First-principles data

harmonic transition-state theory on rev-vdW-DF2 run on MoO(CH3)Cl3* + H* -> MoOCl3* + CH4* on Mo (110) (remark: this method missed its lab check on barriers; only an estimate, as no saddle converged; a reactant or product has no intact minimum) finished: lg(k_rev/s⁻¹) at 300 °C, site-normalised, unit coverages = 1.5